First-principles data

gaseous CoH(acac), acac: acetylacetonate; ωB97M-V//ωB97X-D3(BJ); ground-state spin multiplicity: 4
gaseous Ni(SiH2Cl)Cl; ωB97M-V//ωB97X-D3(BJ) (remark: a species has a lower, rearranged form); ground-state spin multiplicity: 1
gaseous CoCpCl; ωB97M-V//ωB97X-D3(BJ); ground-state spin multiplicity: 4
gaseous RuI2(CO), name: carbonyldiiodoruthenium; ωB97M-V//ωB97X-D3(BJ); spin multiplicity of the ground state: 3